DFT results

| Compound | System | Theory | Remark | Result |
|---|---|---|---|---|
| clean (001) surface of germanium with 2×1 periodicity | reaction B2H6(g) → BH3* + BH3* (dissociative adsorption; the two halves go to neighbouring atoms of two dimers in one row) at whichever two nearby dimer atoms give the lowest path (bare Ge and bare Ge), cell cross-section 2.56 nm² parallel to the surface | r2SCAN+rVV10 | not checked against measurements | adsorption energy before reaction (negative if bound) -0.35 eV; energy change on going from the separated reactants to the product -0.04 eV; reaction energy ΔE, separated reactants → product, at the most favorable site found -0.44 eV |
| clean monoclinic HfO2(-111) | reaction H2 → H* + H* (dissociative adsorption), calculated in a cell of 1.31 square nanometers | RPBE//r2SCAN+rVV10 | not checked against measurements | reactant adsorption energy (negative if bound) 0.04 eV; relative energy of the product (non-interacting reactants taken as zero) 0.54 eV; reaction energy from separated reactants to product at the most stable site found 0.56 eV |
| α-cristobalite SiO2(101) with 4.9 Si-CH3 per nm² | etch step (*O)3Si(CH3) + HF(g) → (*O)2SiF(CH3) + *OH (HF breaking the Si-O back bond), computational cell spanning 1.63 nm² in the surface plane | r2SCAN+rVV10 | not checked against measurements | reactant adsorption energy (negative if bound) -0.47 eV; E_rxn (product minus isolated reactants) 0.48 eV; ΔE_rxn (separated reactants → product, best site found) -0.45 eV |
| hydroxylated wurtzite ZnO(10-10), with 3.0 terminal OH, 3.0 bridging OH and 3.0 H2O per nm² | reaction O-H* + SiCl4 → O-SiCl3* + HCl (first ligand exchange), 1.34 nm² cell | HSE06-D3(BJ)//r2SCAN+rVV10 | not checked against measurements | adsorption energy before reaction (negative if bound) -0.81 eV; energy of the separated products relative to the separated reactants, at the best site found -0.86 eV; E(adsorbed products) − E(separated reactants), before desorption -0.18 eV |
| H-covered Si(110) with one adatom bound to each topmost Si | etch step (*Si)(*SiH)2Si• + IF5(g) → (*Si)(*SiH)2SiF + IF4(g) (the dangling bond taking F from IF5), computational cell spanning 1.25 nm² in the surface plane | r2SCAN+rVV10 | not checked against measurements | reactant adsorption energy (negative if bound) -0.43 eV; reaction energy from separated reactants to separated products -1.69 eV |
| β-Si3N4(0001) with 6.0 NH2 and 6.0 NH per nm² | reaction N-SiHCl2* + N → N-SiCl2* + NH (hydrogen abstraction by a radical; following N-H* + SiHCl3 → N-SiHCl2* + HCl; the grafted Si is bonded to one NH of the surface), 1.50 nm² cell | HSE06-D3(BJ)//r2SCAN+rVV10 | not checked against measurements; no other adsorption site was searched | reactant adsorption energy (negative if bound) -0.09 eV |
| (0001) facet of LaF3 | ligand transfer F* + TiBr4 → Br* + TiFBr3, which hands Br to a top La atom (originally bonded to 9 F), simulation cell with a 1.33 nm² cross-section parallel to the surface | ωB97M-V//r2SCAN+rVV10 | not checked against measurements | adsorption energy before reaction (negative if bound) -1.35 eV |
| hydroxylated hexagonal La2O3(0001), with 10.0 OH per nm² | reaction OH* + N2H4 → NHNH2* + H2O (surface group's replacement), 1.20 nm² cell | RPBE//r2SCAN+rVV10 | not checked against measurements | adsorption energy before reaction (negative if bound) -0.09 eV; reaction energy from separated reactants to separated products 1.03 eV; energy of the separated products relative to the separated reactants, at the best site found 0.93 eV; E(adsorbed products) − E(separated reactants), before desorption 0.91 eV; desorption energy of the gaseous product 0.12 eV |
| monoclinic ZrO2(-111) hydroxylated to 4.5 bridging OH/nm² | reaction O-Zr(OtBu)3* + H2O → O-Zr(OH)(OtBu)2* + tBuOH (co-reactant's ligand exchange; following O-H* + Zr(OtBu)4 → O-Zr(OtBu)3* + tBuOH; the grafted Zr is bonded to two O of the surface), calculated in a cell of 1.33 square nanometers | HSE06-D3(BJ)//r2SCAN+rVV10 | not checked against measurements | reactant adsorption energy (negative if bound) -1.17 eV; reaction energy from separated reactants to separated products -0.07 eV; energy of reaction with all products still adsorbed, relative to the isolated reactants -0.54 eV; desorption energy of the gas-phase product 0.47 eV |
| Si0.5Ge0.5(100)-(2×1) slab with every dimer atom bonded to a single F | etch step (*Ge)2(*SiF)GeF + HF(g) → (*Ge)2GeF2 + *SiHF (HF breaking the Ge-Si dimer bond), simulation cell with a 1.22 nm² cross-section parallel to the surface | ωB97M-V//r2SCAN+rVV10 | not checked against measurements; one random arrangement of the alloy | adsorption energy before reaction (negative if bound) -0.56 eV |
| fluorinated β-Ga2O3(010) with 2.9 terminal F and 8.7 μ-F per nm² | etch step *GaF3 + HCl(g) → *GaF3-Cl + H (on 1 O), where Cl is shared with Ga (HCl splitting its H-Cl bond), computational cell spanning 1.37 nm² in the surface plane | RPBE//r2SCAN+rVV10 | not checked against measurements; the surface is metastable, as it has a lower form | reactant adsorption energy (negative if bound) -0.02 eV; lowest-energy-product ΔE for the same dissociation, from separated reactants, bonding may differ from the equation -0.37 eV |
| bare zinc-blende ZnS(110) | etch step CHF3(g) → CHF2 (on 1 S) + F (on 1 Zn) (CHF3 breaking its C-F bond), 1.22 nm² cell | RPBE//r2SCAN+rVV10 | not checked against measurements | adsorption energy before reaction (negative if bound) 0.14 eV; energy change from the separated reactants to the product 0.93 eV |
| hydroxylated anatase TiO2(001) with 4.7×10¹⁴ cm⁻² terminal OH groups | reaction (O)2Ti(OiPr)2* + H2O → (O)2Ti(OH)(OiPr)* + iPrOH (co-reactant's ligand exchange; following O-H* + Ti(OiPr)4 → O-Ti(OiPr)3* + iPrOH and then O-H* + O-Ti(OiPr)3* → (O)2Ti(OiPr)2* + iPrOH; the grafted Ti is bonded to two O of the surface), cell cross-section 1.28 nm² parallel to the surface | r2SCAN+rVV10 | not checked against measurements | adsorption energy before reaction (negative if bound) -0.71 eV; reaction energy from separated reactants to separated products 0.30 eV; E(adsorbed products) − E(separated reactants), before desorption -0.49 eV; desorption energy of the gaseous product 0.79 eV |
| hydroxylated α-Al2O3(0001), with 15.3 bridging OH per nm² | reaction O-H* + Mg(EtCp)2 → O-Mg(EtCp)* + EtCpH (first ligand exchange), calculated in a cell of 1.37 square nanometers | rev-vdW-DF2//r2SCAN+rVV10 | not checked against measurements; a ligand has slipped in that state | reactant adsorption energy (negative if bound) -1.65 eV |
| bare Al(111) | reaction AlCl3 → AlCl2* + Cl* (dissociative adsorption), 1.10 nm² cell | r2SCAN+rVV10 | not checked against measurements | adsorption energy before reaction (negative if bound) -1.21 eV; energy change on going from the separated reactants to the product -0.80 eV; reaction energy ΔE, separated reactants → product, at the most favorable site found -0.86 eV |
| clean monoclinic WO3(001) surface | etch step *W + *OH + HCl(g) → *W-Cl + H2O(g) (HCl turning OH into H2O; once the site has reacted with 1 HCl), simulation cell with a 1.08 nm² cross-section parallel to the surface | r2SCAN+rVV10 | not checked against measurements | adsorption energy before reaction (negative if bound) -0.69 eV; reaction energy from the separated reactants to the separated products 1.53 eV; energy of the adsorbed products relative to the separated reactants, before desorption -0.77 eV |
| (01-12) facet of InF3 | ligand transfer F* + B(CH3)3 → CH3* + BF(CH3)2, which hands CH3 to a top In atom (originally bonded to 6 F), simulation cell with a 1.17 nm² cross-section parallel to the surface | RPBE//r2SCAN+rVV10 | not checked against measurements | adsorption energy before reaction (negative if bound) 0.42 eV; reaction energy from the separated reactants to the separated products -0.17 eV; energy of the adsorbed products relative to the separated reactants, before desorption -0.15 eV; product desorption energy -0.02 eV |
| 4H-SiC(11-20) with all other surface sites terminated by H | reaction CH3Cl(g) → CH3* + Cl* (dissociative adsorption; CH3 goes to the C atom and Cl to the Si atom) at two bonded surface atoms (bare Si and bare C), calculated in a cell of 1.07 square nanometers | HSE06-D3(BJ)//r2SCAN+rVV10 | not checked against measurements | reactant adsorption energy (negative if bound) -0.78 eV; relative energy of the product (non-interacting reactants taken as zero) -3.75 eV |
| clean GaAs(111)A-(2×2) surface | reaction CCl4(g) → CCl3* + Cl* (dissociative adsorption; CCl3 goes to the As atom and Cl to the Ga atom) at two bonded surface atoms (bare Ga and bare As), cell cross-section 1.66 nm² parallel to the surface | RPBE//r2SCAN+rVV10 | not checked against measurements | adsorption energy before reaction (negative if bound) 0.24 eV; energy change on going from the separated reactants to the product 0.30 eV |
| clean niobium (110) surface | reaction CoCp(CO)2 → Co(C5H5)(CO)* + CO* (dissociative adsorption), cell cross-section 1.23 nm² parallel to the surface | r2SCAN+rVV10 | not checked against measurements | adsorption energy before reaction (negative if bound) -5.99 eV; energy change on going from the separated reactants to the product -5.77 eV; reaction energy ΔE, separated reactants → product, at the most favorable site found -6.15 eV |
| amorphous GaF3 | ligand transfer F* + Sn(acac)2 → acac* + SnF(acac), which hands acac to a top Ga atom (originally bonded to 5 F), 1.39 nm² cell | ωB97M-V//r2SCAN+rVV10 | not checked against measurements; one site of one small amorphous model | adsorption energy before reaction (negative if bound) -1.69 eV; reaction energy from the separated reactants to the separated products -1.17 eV; energy of the adsorbed products relative to the separated reactants, before desorption -2.22 eV; product desorption energy 1.05 eV |
| (100) facet of HfF4 | ligand transfer F* + SiCl4 → Cl* + SiFCl3, which hands Cl to a top Hf atom (originally bonded to 6 F; already with 1 Cl in place of as many F), simulation cell with a 1.52 nm² cross-section parallel to the surface | HSE06-D3(BJ)//r2SCAN+rVV10 | not checked against measurements | adsorption energy before reaction (negative if bound) -0.58 eV; reaction energy from the separated reactants to the separated products 0.05 eV; energy of the adsorbed products relative to the separated reactants, before desorption -0.46 eV; product desorption energy 0.50 eV |